First-principles data

PBEsol on HSE06 geometries gives a Mg substitutional on In adjacent to a Hf substitutional on In in bixbyite indium oxide (charge +1, spin 1/2, on the In site with 6 O at a mean 2.18 Å and the In site with 6 O at a mean 2.19 Å, about C1 symmetry, nucleus: In with 6 O at 2.12 to 2.29 Å, 2.29 Å from the atom with the most spin) a ¹¹⁵In nuclear quadrupole coupling constant of 154 MHz and a site spin magnetisation (Voronoi-cell integration) of -0.004 electrons.